crystal; case; theory; result
monoclinic (P21/c) HfO2 with Eu on 12.5% of the cation sites and compensating vacancies on 3.12% of the O sites; stress-free, one quasi-random Hf28Eu4O62 cell; r2SCAN+rVV10; "Born effective charge Z* of Eu (average) 4.00 e; Born effective charge Z* of Hf (average) 5.08 e; Born effective charge Z* of O (average) -2.55 e"
Hf0.5Zr0.5O2 (polar orthorhombic Pca2₁) doped with Eu on 6.25% of the cation sublattice and charge-balanced by vacancies on 1.56% of O sites; stress-free, one quasi-random Hf15Zr15Eu2O63 cell; r2SCAN+rVV10; "Born effective charge Z* of Eu (average) 4.07 e; Born effective charge Z* of Hf (average) 5.22 e; Born effective charge Z* of Zr (average) 5.29 e; Born effective charge Z* of O (average) -2.63 e"